Within HSE12s, PdAuAl2 [P-3m1] is found to have a calculated band-gap energy of 0.00 eV.
Within PBEsol, Hf2 Si1 [No. 189] is found to have an electronic density of states near the Fermi level (within about 0.2 eV) of 0.441 states/eV per atom, a Hill-averaged shear modulus G_H of 87.68 GPa, an aggregate Young's modulus Y (VRH) of 219.5 GPa, a ΔE relative to I4/mcm of 75.00 meV atom⁻¹, a Poisson's ratio (Voigt–Reuss–Hill average) of 0.252 and a longitudinal sound velocity v_l (polycrystalline) of 4.786 km/s.
Within rev-vdW-DF2, Bi3 O2 S3 [No. 139] is found to have a hole effective mass (harmonic mean over directions) of 0.891 m₀.
Within PBEsol, MgNiO2 [Pmmm] is found to have a hole effective mass (harmonic mean over directions) of 1.035 m₀, a Hill-averaged shear modulus G_H of 108.7 GPa, an aggregate Young's modulus Y (VRH) of 273.7 GPa, a max. atomic spin moment m_s of 1.287 Bohr magnetons, a Poisson's ratio (Voigt–Reuss–Hill average) of 0.259 and a longitudinal sound velocity v_l (polycrystalline) of 7.921 km/s.